Calculated properties

According to r2SCAN meta-GGA, a Cl dopant on an O site (site 1 of 2) in rhombohedral MgMn2SnO6 (R3) (site fraction 1/24) has a total spin moment ms of the cell of 33 μ_B and a largest local magnetic moment (spin contribution) of 4.199 μ_B.

At the HSE06 hybrid DFT level, AgNi2GaF8 (Cmmm) shows a largest local magnetic moment (spin contribution) of 1.810 μ_B.

At the DFT-LDA level, the (101) surface of RhGa4 (P-421c) (7.9 Å film) shows a WF of 4.12 eV.

At the r2SCAN meta-GGA level, the monoclinic Au2Pd3Sn2 (001) surface (C2/m) (6.5 Å thick layer) shows a WF of 4.52 eV.

According to HSEsol, a Cl dopant on a S site (next to 4 Ba and 2 La) in rhombohedral Ba5La3S8 (R-3m) (site fraction 1/16) has a density of states within about 0.4 eV of the Fermi energy of 0.304 states/eV per atom.

At the r2SCAN meta-GGA level, a Cu dopant on a Cd site (site 4 of 4) in triclinic Cd4HgSeTe4 (P1) (site fraction 1/12) shows an energy of substitution of 1.31 eV.

According to DFT (PBEsol), Lu substituting for Mg in AlB2-type MgB2 (P6/mmm) (1 in 24) has a density of states within about 0.4 eV of the Fermi energy of 0.221 states/eV per atom.

At the HSE06 hybrid DFT level, a neutral Ca-on-Ga antisite (4-fold site) in CaGa2Al (Pnma) (32-atom cell, from the pure elements) (remark: doubtful: it includes the strain energy of another functional's geometry) shows a formation energy E_f of 1.79 eV.

According to r2SCAN+SOC, the (101) surface of Hf4SiP (P4/mcc) (8.1 Å film) (remark: doubtful: it includes the strain energy of another functional's geometry) has a surface energy of 2.22 J/m^2.

At the DFT (PBEsol) level, a (100) thin film of zirconium monosulfide (roughly 9 Å in thickness, outermost S sites occupied by Se) shows an average nearest-neighbour interatomic distance of 2.561 Å, a thickness t measured between outermost atomic centres of 7.919 Å and a distance from a substituted site to the nearest host atom in the film of 2.707 Å.

At the HISS level, the (11-20) surface of Ge2HfTiO6 (R3m) (8.4 Å film) shows a computed band gap of 2.57 eV.

According to r2SCAN meta-GGA, a Ca dopant on an In site in indium antimonide (site fraction 1/16) has a computed E_LUMO − E_HOMO of 0.000 eV.

At the r2SCAN meta-GGA level, a Ge dopant on an Al site in tetragonal TaAl (I4_1/amd) (site fraction 1/18) shows an energy of substitution of 0.26 eV.

According to r2SCAN+D3(BJ), the hexagonal BaCuSb (11-20) surface (P6_3/mmc) (9.1 Å thick layer) has a surface energy of 0.85 J/m^2.

At the rVV10 level, an As dopant on a N site in orthorhombic SbN2F5 (Immm) (site fraction 1/8) shows an energy of substitution of 2.63 eV.

At the r2SCAN+D3(BJ) level, a B dopant on an O site in anti-CdI2-type dititanium oxide (site fraction 1/9) shows an energy of substitution of 4.90 eV.

At the HSE12s level, triclinic AgSeO3 (P-1) shows a computed minimum direct energy gap of 0.867 eV.

According to SCAN, the tetragonal silver indium selenide (110) surface (6.4 Å thick layer) has a conduction band minimum below the vacuum level of 4.21 eV.

According to r2SCAN meta-GGA, orthorhombic HfNb2Pd15Si3 (Cmmm) has a mass density of 10.52 g/cm^3, an average nearest-neighbour interatomic distance of 2.546 Å, an a-axis length of 5.590 Å, a b of 16.81 Å, a unit-cell parameter c of 6.871 Å and a mean interatomic distance between niobium and its 12 nearest neighbouring atoms of 2.796 Å.

According to PET-MAD-S 1.6 (machine-learned potential), the (100) surface of Ba2MgAsSb (Cmc21) (4.7 Å film) has a surface energy of 0.53 J/m^2.

According to r2SCAN meta-GGA, a Sn dopant on a Ge site (site 2 of 2) in orthorhombic Mo12PtGe3 (Pmmm) (site fraction 1/6) has an energy of substitution of 0.98 eV.

According to r2SCAN meta-GGA, a H dopant on an O site in sinoite (disilicon dinitride oxide) (site fraction 1/12) has a total spin moment ms of the cell of 1 μ_B and a largest local magnetic moment (spin contribution) of 0.115 μ_B.

According to HSE06 hybrid DFT, a (010) thin film of CaZr5N6 (~15 Å slab cut parallel to {110} of the cubic parent structure, with O occupying the outermost N sites) has a WF of 2.90 eV.

According to vdW-DF2, a neutral N interstitial in Ba3ScTi2O9 (P-3m1) (30-atom cell) has a density of states within about 0.4 eV of the Fermi energy of 0.007 states/eV per atom, a total spin moment ms of the cell of 1 μ_B and a largest local magnetic moment (spin contribution) of 0.536 μ_B.

According to r2SCAN meta-GGA, orthorhombic lanthanum niobate (Cmc2_1) has a formation energy from the elements of -3.46 eV per atom.

According to r2SCAN meta-GGA, monoclinic Sr19YAg8Zn4 (Cm) has an a-axis length of 15.84 Å, a b of 11.96 Å and a unit-cell parameter c of 11.97 Å.

According to DFT (PBEsol), the (110) surface of TaPdZn2 (P4/mmm) (10.1 Å film) has a density of states within about 0.2 eV of the Fermi energy of 0.591 states/eV per atom.

According to HSE12, a (110) thin film of Fe4IrAl5 (roughly 8 Å in thickness, outermost Al sites occupied by In) has a magnetization M of 1.12 μB per atom.

At the DFT-LDA level, Fe substituting for Cu (site 3 of 3) in Mg3IrCu2 (P-3m1) (1 in 12) shows an electron spin polarization in an energy window around EF of -19.10 %, a total spin moment ms of the cell of 2.939 μ_B and a largest local magnetic moment (spin contribution) of 2.616 μ_B.

According to r2SCAN meta-GGA, triclinic K2Sn4SeS7 (P1) has a mean atomic volume of 30.3 A^3/atom.

At the PET-OMat-S (machine-learned potential) level, tetragonal IrCu (P4/nmm) (remark: without LO-TO splitting) shows a maximum zone-center phonon frequency (no LO-TO splitting) of 234 1/cm.

At the r2SCAN+SOC level, the tetragonal CaHf4Zn5 (101) surface (P4/mmm) (13.0 Å thick layer) shows a WF of 3.81 eV.